DFT results

Within DFT-LDA, Au2Pd3In in P-6m2 is found to have a volume of 16 Å³ per atom.